alpha-quartz silicon dioxide, fluorine dopant on an oxygen site complexed with a fluorine interstitial, charge -1, spin 1/2, about C1 symmetry, nucleus: O with 2 Si at 1.60 to 1.65 Å, 1.65 Å from the atom with the most spin
functional: PBEsol on HSE06 geometries
remark: this charge is never the stable one
isotropic ¹⁷O hyperfine coupling a: -58.7 MHz
axial ¹⁷O hyperfine coupling b (A∥ = a + 2b): -15.4 MHz
quadrupole coupling eQVzz/h of ¹⁷O: -4.30 MHz
net spin on the atom (in its Voronoi cell): 0.098 electrons